Relaxed structures from a DFT study of the reaction cyclo[C(CHC)CCCHCH]* → cyclo[CCCCHCH]* + CHC* on Ru(10-15) precovered with 8.9 O per nm²

They can include metastable forms and reference structures, such as a clean host or a free molecule. Learned potentials proposed many of the starting structures, and made any amorphous part.

A slab (O12Ru80), relaxed in rev-vdW-DF2 with the first 40 atoms held:
92
Lattice="12.5651 0 0 -1.1695 10.7792 0 0 0 22.5" pbc="T T F"
Ru 6.883 0.747 6
Ru 6.591 3.442 6
Ru 6.299 6.136 6
Ru 6.006 8.831 6
Ru 0.308 0.034 6.134
Ru 0.016 2.728 6.134
Ru -0.276 5.423 6.134
Ru -0.569 8.118 6.134
Ru 4.544 1.856 6.804
Ru 4.252 4.551 6.804
Ru 3.96 7.246 6.804
Ru 3.667 9.941 6.804
Ru 10.535 1.143 6.937
Ru 10.242 3.838 6.937
Ru 9.95 6.533 6.937
Ru 9.657 9.227 6.937
Ru 2.498 0.271 7.607
Ru 2.205 2.966 7.607
Ru 1.913 5.661 7.607
Ru 1.621 8.355 7.607
Ru 8.196 2.252 7.741
Ru 7.903 4.947 7.741
Ru 7.611 7.642 7.741
Ru 7.318 10.337 7.741
Ru 0.159 1.381 8.411
Ru -0.134 4.075 8.411
Ru -0.426 6.77 8.411
Ru -0.718 9.465 8.411
Ru 6.149 0.667 8.544
Ru 5.857 3.362 8.544
Ru 5.564 6.057 8.544
Ru 5.272 8.752 8.544
Ru 10.385 2.49 9.214
Ru 10.092 5.185 9.214
Ru 9.8 7.88 9.214
Ru 9.508 10.574 9.214
Ru 3.81 1.777 9.348
Ru 3.518 4.471 9.348
Ru 3.225 7.166 9.348
Ru 2.933 9.861 9.348
Ru 8.356 0.909 10.011
Ru 8.056 3.603 9.99
Ru 7.768 6.3 9.98
Ru 7.477 8.987 9.99
Ru 1.749 0.16 10.132
Ru 1.449 2.91 10.125
Ru 1.169 5.552 10.127
Ru 0.876 8.301 10.134
Ru 5.698 4.715 10.813
Ru 5.409 7.404 10.823
Ru 5.083 10.093 10.834
Ru 11.997 1.304 10.934
Ru 5.978 2.005 10.857
Ru 11.666 4.008 10.906
Ru 11.384 6.681 10.92
Ru 11.09 9.368 10.902
Ru 4.016 0.414 11.692
Ru 9.642 2.415 11.71
Ru 3.686 3.13 11.668
Ru 9.324 5.119 11.709
Ru 3.412 5.811 11.683
Ru 9.033 7.783 11.722
Ru 3.1 8.543 11.673
Ru 8.792 10.497 11.677
Ru 1.577 1.541 12.375
Ru 7.37 3.467 12.447
Ru 0.955 6.912 12.393
Ru 7.685 0.92 12.504
Ru 1.193 4.192 12.531
Ru 7.028 6.262 12.547
Ru 6.846 8.878 12.478
Ru 0.586 9.625 12.517
Ru 11.442 5.397 13.126
Ru 11.164 7.946 13.13
Ru 12.024 0.056 13.205
Ru 11.765 2.533 13.207
O 2.822 0.316 13.306
O 2.559 2.988 13.322
Ru 5.198 4.716 13.349
O 2.237 5.711 13.317
O 1.938 8.378 13.292
Ru 5.412 1.972 13.398
Ru 4.851 7.269 13.356
Ru 4.539 10.018 13.468
O 6.5 10.249 13.85
O -0.054 4.181 14.184
O -0.636 9.379 14.177
O 6.199 6.146 14.39
O 11.655 1.265 14.634
O 5.216 0.625 14.699
O 5.26 3.39 14.68
O 4.364 8.513 14.657
